## MgZrPt2Zn2 (No. 164)
r²SCAN results
Zr 4d projected DOS at the Fermi level (states/eV per Zr atom): 1.29
Pt 5d projected DOS at the Fermi level (states/eV per Pt atom): 0.26
Zn 3d projected DOS at the Fermi level (states/eV per Zn atom): 0.011

## FeIr6Zn (No. 123)
r²SCAN results
Fe 3d projected DOS at the Fermi level (states/eV per Fe atom): 0.41
Ir 5d projected DOS at the Fermi level (states/eV per Ir atom): 0.90
Zn 3d projected DOS at the Fermi level (states/eV per Zn atom): 0.024

## Sr2LaPd9 (No. 194)
r²SCAN results
Sr 4d projected DOS at the Fermi level (states/eV per Sr atom): 0.12
La 5d projected DOS at the Fermi level (states/eV per La atom): 0.27
La 4f projected DOS at the Fermi level (states/eV per La atom): 0.026
Pd 4d projected DOS at the Fermi level (states/eV per Pd atom): 0.56

## epsilon-FeSi-type nickel monosilicide
r²SCAN results
Ni 3d projected DOS at the Fermi level (states/eV per Ni atom): 0.34
Si 3p projected DOS at the Fermi level (states/eV per Si atom): 0.13